We ran HSE06+D3 on Cu2SeCl (I-42d) and found that its largest atom-resolved magnetic moment is 0.27 Bohr magnetons and its saturation magnetisation μ_0M_s is 0.15 T.
We ran r2SCAN on MnGe53 (F-43m) and found that its largest atom-resolved magnetic moment is 3.64 Bohr magnetons, its saturation magnetisation μ_0M_s is 0.03 T, its absolute spin polarisation at the Fermi level is 36 % and its lowest energy among non-FM spin configurations, referenced to FM is 63 meV per magnetic atom.